1. a-Al2O3 (7.2 OH/nm²), reaction O-H* + Mo(NtBu)2(NMe2)2 → O-Mo(NtBu)2(NMe2)* + HNMe2 (Mo(NtBu)2(NMe2)2 = bis(tert-butylimido)bis(dimethylamido)molybdenum) at a full inhibitor layer of bis(dimethylamino)dimethylsilane (bound by SiMe2(NMe2)2 + H* → SiC4H12N* + C2H7N; 1.8 per nm²), less one molecule per cell,, 1.11 nm² supercell: r2SCAN+rVV10 (remark: one patch of a glass that a learned potential made; the slab has a lower form) atoms-in-molecules (AIM) charge of the reacting O atom at the transition state -1.47 e, atoms-in-molecules (AIM) charge of the reacting H atom at the transition state 0.57 e, atoms-in-molecules (AIM) charge of the reacting Mo atom at the transition state 2.31 e, atoms-in-molecules (AIM) charge of the reacting N atom at the transition state -1.18 e
2. low-cristobalite SiO2(101) with 4.9 single silanol groups per square nanometre, reaction O-H* + AlEt3 → O-AlEt2* + C2H6 (first ligand exchange), 1.63 nm² surface cell: r2SCAN+rVV10 Bader partial charge of the reacting oxygen atom at the transition state -1.56 e, Bader partial charge of the reacting hydrogen atom at the transition state 0.53 e, Bader partial charge of the reacting aluminum atom at the transition state 2.40 e, Bader partial charge of the reacting carbon atom at the transition state -0.64 e
3. a-HfO2 (6.7 OH/nm²), reaction O-H* + Hf(NMe2)4 → O-Hf(NMe2)3* + HNMe2 (Hf(NMe2)4 = tetrakis(dimethylamido)hafnium) at a full inhibitor layer of hexafluoroacetylacetone (enol) (bound by Hhfac + OH* → C5HO2F6* + H2O; 2.5 per nm²), 1.19 nm² supercell: r2SCAN+rVV10 (remark: a surface atom is drawn up, over an unknown barrier; an unconfirmed saddle; one patch of a glass that a learned potential made) atoms-in-molecules (AIM) charge of the reacting O atom at the transition state -1.30 e, atoms-in-molecules (AIM) charge of the reacting H atom at the transition state 0.56 e, atoms-in-molecules (AIM) charge of the reacting Hf atom at the transition state 2.44 e, atoms-in-molecules (AIM) charge of the reacting N atom at the transition state -1.25 e